1. bulk SiGe (F-43m) in which 3.12% of the germanium sites are occupied by selenium (impurity density 7.3×10²⁰ cm⁻³), periodically doped ordered alloy, neutral impurities, r2SCAN cell parameters from before doping, excluding SOC: HSE06 on r2SCAN geometries (remark: not checked against measurements; its carriers are neither clearly free nor bound) energy separation of the L valley from the lowest conduction band minimum in the undoped crystal 0.427 eV
2. Sn-substituted GaAs (F-43m, As-site dopant fraction 6.25%, dopant concentration 1.4×10²¹ cm⁻³), periodic charge-neutral doping, pristine r2SCAN lattice constants, SOC not included: TASK on r2SCAN geometries (remark: not checked against measurements) energy separation of the L valley from the lowest conduction band minimum in the undoped crystal 0.340 eV, doping shift ΔEL − ΔEc of the CB valley at L relative to the band edge -0.034 eV
3. bulk SiGe (F-43m) in which 1.56% of the germanium sites are occupied by beryllium (impurity density 3.7×10²⁰ cm⁻³), periodically doped ordered alloy, neutral impurities, r2SCAN cell parameters from before doping, excluding SOC: DFT (r2SCAN) (remark: not checked against measurements) energy separation of the L valley from the lowest conduction band minimum in the undoped crystal 0.421 eV, doping shift ΔEL − ΔEc of the CB valley at L relative to the band edge -0.003 eV
4. GaP (F-43m) with Tl on 3.12% of the Ga sites (7.7×10²⁰ cm⁻³), periodic array of neutral dopants, at the undoped r2SCAN lattice, no spin-orbit coupling: DFT (r2SCAN) (remark: not checked against measurements) energy separation of the L valley from the lowest conduction band minimum in the undoped crystal 0.184 eV, doping shift ΔEL − ΔEc of the CB valley at L relative to the band edge -0.007 eV, Γ-valley energy relative to the conduction band minimum in the undoped host 0.486 eV, doping-induced change in the conduction valley offset EΓ − Ec -0.028 eV
5. bulk ZnTe (F-43m) in which 3.12% of the tellurium sites are occupied by phosphorus (impurity density 5.6×10²⁰ cm⁻³), periodically repeated neutral impurity, at the pure host's r2SCAN+rVV10 lattice constants, SOC not included: TASK on r2SCAN geometries (remark: not checked against measurements) energy separation of the L valley from the lowest conduction band minimum in the undoped crystal 0.259 eV, doping shift ΔEL − ΔEc of the CB valley at L relative to the band edge 0.021 eV
6. Se-substituted GaP (F-43m, P-site dopant fraction 6.25%, dopant concentration 1.5×10²¹ cm⁻³), periodic charge-neutral doping, pristine r2SCAN lattice constants, SOC not included: DFT (r2SCAN) (remark: not checked against measurements) energy separation of the L valley from the lowest conduction band minimum in the undoped crystal 0.186 eV, doping shift ΔEL − ΔEc of the CB valley at L relative to the band edge 0.023 eV, Γ-valley energy relative to the conduction band minimum in the undoped host 0.485 eV, doping-induced change in the conduction valley offset EΓ − Ec -0.048 eV
7. Ge-substituted GaP (F-43m, Ga-site dopant fraction 6.25%, dopant concentration 1.5×10²¹ cm⁻³), periodic charge-neutral doping, pristine r2SCAN lattice constants, SOC not included: HSE06 on r2SCAN geometries (remark: not checked against measurements; its carriers are neither clearly free nor bound) energy separation of the L valley from the lowest conduction band minimum in the undoped crystal 0.238 eV, Γ-valley energy relative to the conduction band minimum in the undoped host 0.505 eV
8. AlSb (F-43m) with Te on 1.56% of the Sb sites (2.7×10²⁰ cm⁻³), periodic array of neutral dopants, at the undoped r2SCAN+rVV10 lattice, no spin-orbit coupling: DFT (r2SCAN) (remark: not checked against measurements) energy separation of the L valley from the lowest conduction band minimum in the undoped crystal 0.229 eV, doping shift ΔEL − ΔEc of the CB valley at L relative to the band edge -0.005 eV, Γ-valley energy relative to the conduction band minimum in the undoped host 0.626 eV, doping-induced change in the conduction valley offset EΓ − Ec 0.012 eV